First-principles data

crystal, symmetry, theory, lowest exciton binding energy including phonon screening [eV], ground-state exciton radius with lattice screening [angstrom], 90th-percentile phonon energy weighted by contribution to ionic screening [meV], relative decrease in lowest-exciton binding energy from ionic screening [%], ratio of direct exciton binding energy to highest polar phonon energy
SnK₂Se₃, "Cmce, no. 64", r2SCAN+rVV10, 0.0817, 11.3, 32, 40, 2.58